First-principles data

r²SCAN+rVV10 predicts that CsIn2Sb2 (P-3m1) has a mass density of 5.36 g/cm³, an energy above the convex hull of competing phases of 40 meV/atom, an atomization energy per atom of 2.70 eV/atom and an electronic density of states at the Fermi level N(EF) of 0.26 per eV per atom.
r2SCAN meta-GGA gives AgBi5S8 (C2/m) a mass density of 6.53 g/cm³, an energy above the convex hull of competing phases of 2 meV/atom and an atomization energy per atom of 3.11 eV/atom.
r2SCAN meta-GGA gives BaNiO3 (P6_3cm) a mass density of 6.12 g/cm³, an energy above the convex hull of competing phases of -106 meV/atom and an atomization energy per atom of 5.00 eV/atom.
r2SCAN meta-GGA predicts that YAsS (Pnma) has a mass density of 5.13 g/cm³ and an atomization energy per atom of 5.01 eV/atom.
r2SCAN meta-GGA predicts that ordered Mg0.5Zn0.5S (P3m1) has a mass density of 3.02 g/cm³, an energy above the convex hull of competing phases of 32 meV/atom and an atomization energy per atom of 3.57 eV/atom.
r²SCAN+rVV10 gives CdZnInSbTe2 (Pmn2_1) a mass density of 5.72 g/cm³, an energy above the convex hull of competing phases of 17 meV/atom and an atomization energy per atom of 2.64 eV/atom.
Measurements on MoTe2 (P63/mmc) find a density of 7.7 g/cm³ (hexagonal, 298 K). rev-vdW-DF2 predicts that 2H-MoTe2 (P6_3/mmc) has a mass density of 7.66 g/cm³ and an energy above the convex hull of competing phases of -77 meV/atom.
r²SCAN+rVV10 gives LuYAsTe (R3m) a mass density of 7.54 g/cm³, an energy above the convex hull of competing phases of 20 meV/atom, an atomization energy per atom of 5.31 eV/atom and an electronic density of states at the Fermi level N(EF) of 0.36 per eV per atom.
r2SCAN meta-GGA gives cubic perovskite BaNbO3 (Pm-3m) a mass density of 6.70 g/cm³, an energy above the convex hull of competing phases of -21 meV/atom and an atomization energy per atom of 6.51 eV/atom.
r2SCAN meta-GGA gives HoMn6Ge6 (P6/mmm) a mass density of 8.18 g/cm³, an energy above the convex hull of competing phases of 26 meV/atom and an electronic density of states at the Fermi level N(EF) of 0.25 per eV per atom.
r²SCAN+rVV10 predicts that In2Al2SnTe4 (C2) has a mass density of 5.03 g/cm³, an energy above the convex hull of competing phases of 17 meV/atom and an atomization energy per atom of 3.30 eV/atom.
r²SCAN+rVV10 predicts that KHf2SbS6 (P-31m) has a mass density of 4.30 g/cm³, an energy above the convex hull of competing phases of 6 meV/atom and an atomization energy per atom of 4.98 eV/atom.